First-principles data

Cd3HgZn2Se6 (P3m1, #156), -0.75% (0001) biaxial strain / HSE06@PBE / calculated band gap 0.9 eV
WGeSi (I4mm, #107) / DFT (PBEsol) / lowest optical phonon at the zone centre (negative if imaginary) 186.4 cm⁻¹